Simulation summary

* IrPdZnGa in F$\bar{4}$3m: MACE-MPA-0 (machine-learned potential) bulk modulus B 182 GPa
* Nb$_{5}$Ta$_{2}$ in R$\bar{3}$m: PBEsol bulk modulus B 189 GPa
* BaCaMo2O8 in I-4: PBEsol bulk modulus B 70 GPa
* NaY2AgSe4 in P2/m: PBEsol bulk modulus B 54 GPa
* FeCu$_{4}$S$_{4}$ in I$\bar{4}$2m: PBEsol bulk modulus B 95 GPa
* Cd$_{2}$Si$_{2}$P$_{3}$As in C2: HSE06 bulk modulus B 79 GPa
* H2InCl5 in P1: PET-OMAD-S+D3(BJ) (machine-learned potential) bulk modulus B 7 GPa
* CuCd$_{2}$InS$_{4}$ in I$\bar{4}$2m: HISS bulk modulus B 67 GPa
* Cr$_{3}$FeAl$_{4}$ in P4/mmm: PBEsol (remark: not the ground state) bulk modulus B 141 GPa
* tungsten diarsenide in P6$_{3}$/mmc: AM05 bulk modulus B 119 GPa
* Zr2NbCo2 in Immm: MACE-MPA-0 (machine-learned potential) bulk modulus B 156 GPa
* TaV$_{2}$Ir$_{3}$Rh$_{3}$Zn$_{3}$ in Imm2: PBEsol bulk modulus B 256 GPa
* Ni$_{7}$PdSi$_{4}$ in I$\bar{4}$2m: r2SCAN bulk modulus B 183 GPa
* CaLuS$_{2}$ in P4/mmm: PET-OMAD-S (machine-learned potential) bulk modulus B 74 GPa
* FeCo$_{2}$Pt in P4/mmm: EAM (force field) bulk modulus B 182 GPa
* CaRuCoSi$_{2}$ in I$\bar{4}$m2: PBEsol bulk modulus B 126 GPa
* MgCd$_{3}$Se$_{4}$ in P$\bar{4}$3m: PBEsol bulk modulus B 51 GPa
* NaGaS2 in I4/mcm: PBEsol bulk modulus B 33 GPa
* HgPbSe in P3m1: optPBE-vdW (remark: doubtful: it relaxed to a cell whose proportions differ from the given one's by over 8%) bulk modulus B 17 GPa
* InB$_{3}$Sb$_{4}$ in Cm: MACE-MPA-0 (machine-learned potential) bulk modulus B 83 GPa
* TaNb$_{2}$Au$_{6}$Ga$_{3}$ in Cmmm: MACE-MPA-0 (machine-learned potential) bulk modulus B 124 GPa
* Li$_{2}$MgTiSe$_{4}$ in I$\bar{4}$: SevenNet-l3i5 (machine-learned potential) bulk modulus B 29 GPa
* HgIn$_{4}$As$_{4}$Se in R3m: PBEsol bulk modulus B 54 GPa
* Y4Sc2WO12 in P1: PBEsol bulk modulus B 154 GPa
* Na$_{6}$OPo$_{2}$ in P$\bar{3}$m1: PBEsol bulk modulus B 24 GPa
* ZnPd5As in P4/mmm: HSE06 bulk modulus B 159 GPa
* LaCuSe$_{2}$ in C2/m: PBEsol bulk modulus B 56 GPa
* TaNbCo$_{6}$ in Fm$\bar{3}$m: vdW-DF-cx bulk modulus B 265 GPa
* Mg$_{2}$Cd$_{2}$Se$_{3}$Te in Cm: PBEsol bulk modulus B 56 GPa
* In$_{4}$P$_{2}$AsSb in P$\bar{4}$2m: r2SCAN bulk modulus B 58 GPa
* TaNbPt$_{2}$S$_{6}$Se$_{2}$ in Cm: rVV10 bulk modulus B 49 GPa
* NbVW$_{2}$ in Fm$\bar{3}$m: PBEsol bulk modulus B 255 GPa